CaZn2PBi (Pmmm) was studied in DFT-PBE, where its enthalpy of formation equals -0.39 eV per atom.
Within DFT-PBEsol, MoSi2-type Hf2Cu is found to have an enthalpy of formation of -0.15 eV per atom.